DFT results

formula, case, method, average length of the bonds undergoing the stretching vibration [Å]
hydroxylated (101) face of α-cristobalite SiO2 with 4.9 OH nm⁻² present as single silanols, "band of the Si-O stretch of O bonded to Hf and Si (mixed with the Hf-O stretch of O bonded to Hf and Si; one mode per cell) at the reacting site before the step O-HfBr3* + H2S → O-HfBr2(SH)* + HBr (earlier: HfBr4 binds at O-H and loses Br as HBr), lateral cell size 1.6 nm²", PBEsol, 1.630